harmonic transition-state theory on optB88-vdW//rev-vdW-DF2 gives the dissociation of adsorbed CH3C(CH2)(CH3)N into adsorbed CH3C(CH3)N and CH2 on the Si-terminated Mo3Si(110) surface (remark: the same calculation in rev-vdW-DF2 missed its lab check on barriers) a log10 kf(200 °C) in s⁻¹ of -0.8, a log10 kf(300 °C) in s⁻¹ of 1.6, a log10 kf(400 °C) in s⁻¹ of 3.3 and a log10 of the reverse reaction rate per site in s⁻¹ at unit coverages and 300 °C of 3.6.

harmonic transition-state theory on optB88-vdW//rev-vdW-DF2 predicts that decomposition of adsorbed CCC(C)CCHCO to adsorbed CHCC(C)CC and adsorbed CO on the Ru(10-11) surface (remark: the same calculation in rev-vdW-DF2 missed its lab check on barriers) has a log10 kf(200 °C) in s⁻¹ of 7.2, a log10 kf(300 °C) in s⁻¹ of 8.4, a log10 kf(400 °C) in s⁻¹ of 9.3 and a log10 of the reverse reaction rate per site in s⁻¹ at unit coverages and 300 °C of 0.2.

harmonic transition-state theory on rev-vdW-DF2 gives the reaction SiCl* → Cl* + Si* on Si-terminated HfSi(210) (axes b < c < a) (remark: this method missed its lab check on barriers) a log10 kf(200 °C) in s⁻¹ of 11.3, a log10 kf(300 °C) in s⁻¹ of 11.6, a log10 kf(400 °C) in s⁻¹ of 11.8 and a log10 of the reverse reaction rate per site in s⁻¹ at unit coverages and 300 °C of 7.1.

harmonic transition-state theory on optB88-vdW//rev-vdW-DF2 predicts that SiH3* ⟶ SiH2* + H* at the Si-terminated (011) facet of RhSi (MnP structure type, lattice constants b < a < c) (remark: the same calculation in rev-vdW-DF2 missed its lab check on barriers) has a log10 kf(200 °C) in s⁻¹ of 11.1, a log10 kf(300 °C) in s⁻¹ of 11.4, a log10 kf(400 °C) in s⁻¹ of 11.7 and a log10 of the reverse reaction rate per site in s⁻¹ at unit coverages and 300 °C of 10.0.

harmonic transition-state theory on rev-vdW-DF2 predicts that the reaction CH3NH2* → CH3* + NH2* on Si/Ti-terminated C54-TiSi2(131) (axes a < b < c) (remark: this method missed its lab check on barriers) has a log10 kf(200 °C) in s⁻¹ of -6.0, a log10 kf(300 °C) in s⁻¹ of -2.8, a log10 kf(400 °C) in s⁻¹ of -0.5, a log10 of the reverse reaction rate per site in s⁻¹ at unit coverages and 300 °C of -6.2 and a base-10 logarithm of the reactive sticking coefficient at 300 °C of -5.4.

harmonic transition-state theory on RPBE//rev-vdW-DF2 gives the reaction CH3N* → CH2N* + H* on Mo/N-terminated β-Mo2N(001) a log10 kf(200 °C) in s⁻¹ of 6.7, a log10 kf(300 °C) in s⁻¹ of 7.6, a log10 kf(400 °C) in s⁻¹ of 8.2 and a log10 of the reverse reaction rate per site in s⁻¹ at unit coverages and 300 °C of 7.2.

harmonic transition-state theory on rev-vdW-DF2 predicts that the dissociation of adsorbed CH3C(C)CH into adsorbed CH3CC and CH on the Si-terminated Mo5Si3(110) surface (remark: this method missed its lab check on barriers) has a log10 kf(200 °C) in s⁻¹ of 4.9, a log10 kf(300 °C) in s⁻¹ of 6.3, a log10 kf(400 °C) in s⁻¹ of 7.3 and a log10 of the reverse reaction rate per site in s⁻¹ at unit coverages and 300 °C of 4.5.

harmonic transition-state theory on optB88-vdW//rev-vdW-DF2 gives the elementary step *Al(CH3CH(CH2)CH3)2F → *Al(CH3CH(CH2)CH3)F + *CH3CH(CH2)CH3 over the Al–Co-terminated CoAl (110) facet (remark: the same calculation in rev-vdW-DF2 missed its lab check on barriers; an earlier saddle may be higher; no saddle was found on the path) a log10 kf(200 °C) in s⁻¹ of 12.1, a log10 kf(300 °C) in s⁻¹ of 12.5, a log10 kf(400 °C) in s⁻¹ of 12.7, a log10 of the reverse reaction rate per site in s⁻¹ at unit coverages and 300 °C of 9.6 and a base-10 logarithm of the reactive sticking coefficient at 300 °C of 0.0.

harmonic transition-state theory on optB88-vdW//rev-vdW-DF2 gives the dissociation of adsorbed Al(CH3)2ClF into adsorbed Al(CH3)ClF and CH3 on the Al-terminated RuAl(100) surface (remark: the same calculation in rev-vdW-DF2 missed its lab check on barriers) a log10 kf(200 °C) in s⁻¹ of 5.9, a log10 kf(300 °C) in s⁻¹ of 6.9, a log10 kf(400 °C) in s⁻¹ of 7.6 and a log10 of the reverse reaction rate per site in s⁻¹ at unit coverages and 300 °C of 6.9.

harmonic transition-state theory on rev-vdW-DF2 gives CH3CHCH(a) → CH3CCH(a) + H(a) on the (110) face of CsCl-prototype RuSi terminated by both Ru and Si (remark: this method missed its lab check on barriers) a log10 kf(200 °C) in s⁻¹ of 5.5, a log10 kf(300 °C) in s⁻¹ of 6.9, a log10 kf(400 °C) in s⁻¹ of 7.8 and a log10 of the reverse reaction rate per site in s⁻¹ at unit coverages and 300 °C of 9.5.

harmonic transition-state theory on r²SCAN+rVV10//rev-vdW-DF2 gives Si2Cl6(ads) → SiCl2SiCl3(ads) + Cl(ads) on Si-terminated tetragonal MoSi2(112) (remark: the same calculation in rev-vdW-DF2 missed its lab check on barriers; the saddle is mainly another motion than the bond's breaking) a log10 kf(200 °C) in s⁻¹ of 7.4, a log10 kf(300 °C) in s⁻¹ of 8.2, a log10 kf(400 °C) in s⁻¹ of 8.8, a log10 of the reverse reaction rate per site in s⁻¹ at unit coverages and 300 °C of -6.2 and a base-10 logarithm of the reactive sticking coefficient at 300 °C of -3.9.

harmonic transition-state theory on r²SCAN+rVV10//rev-vdW-DF2 gives the reaction IrCp(CO)2* + H* → Ir(CO)2* + CpH* on Ir(111) (remark: the same calculation in rev-vdW-DF2 missed its lab check on barriers; the saddle is only one stage's, and another may be higher; a lower path, on which other bonds change too, may exist; DFT didn't follow the whole path) a log10 of the forward rate constant in s⁻¹ at 200 °C, per site at unit coverages of -0.6, a log10 of the forward rate constant in s⁻¹ at 300 °C, per site at unit coverages of 1.9, a log10 of the forward rate constant in s⁻¹ at 400 °C, per site at unit coverages of 3.6 and a log10 of the reverse reaction rate per site in s⁻¹ at unit coverages and 300 °C of 4.4.

harmonic transition-state theory on rev-vdW-DF2 predicts that decomposition of adsorbed CHCHC(CHC)CHC to adsorbed CCHCCHC and adsorbed C2H2 on the Ni(111) surface (remark: this method missed its lab check on barriers) has a log10 kf(200 °C) in s⁻¹ of 4.0, a log10 kf(300 °C) in s⁻¹ of 5.6, a log10 kf(400 °C) in s⁻¹ of 6.8 and a log10 of the reverse reaction rate per site in s⁻¹ at unit coverages and 300 °C of 4.1.

harmonic transition-state theory on RPBE//rev-vdW-DF2 gives the surface reaction cyclo[CH(SiI)CHCHCHCH](ads) → cyclo[CH(Si)CHCHCHCH](ads) + I(ads) on IrSi(011) (Si termination, b < a < c setting) a log10 kf(200 °C) in s⁻¹ of 9.3, a log10 kf(300 °C) in s⁻¹ of 10.0, a log10 kf(400 °C) in s⁻¹ of 10.4 and a log10 of the reverse reaction rate per site in s⁻¹ at unit coverages and 300 °C of 7.1.

harmonic transition-state theory on optB88-vdW//rev-vdW-DF2 predicts that *CH2CHCH + *O → *CHCHCH + *OH on Mo(110) (remark: the same calculation in rev-vdW-DF2 missed its lab check on barriers) has a log10 of the forward rate constant in s⁻¹ at 200 °C, per site at unit coverages of -0.6, a log10 of the forward rate constant in s⁻¹ at 300 °C, per site at unit coverages of 1.7, a log10 of the forward rate constant in s⁻¹ at 400 °C, per site at unit coverages of 3.4 and a log10 of the reverse reaction rate per site in s⁻¹ at unit coverages and 300 °C of 7.6.

harmonic transition-state theory on RPBE//rev-vdW-DF2 predicts that dissociation of adsorbed Al(CH3)2BrCl into adsorbed Al(CH3)2Br and an adsorbed Cl atom on Al-terminated γ-TiAl(110) (remark: no saddle, as the path falls straight to the products) has a log10 kf(200 °C) in s⁻¹ of 2.2, a log10 kf(300 °C) in s⁻¹ of 3.9, a log10 kf(400 °C) in s⁻¹ of 5.1 and a log10 of the reverse reaction rate per site in s⁻¹ at unit coverages and 300 °C of 5.9.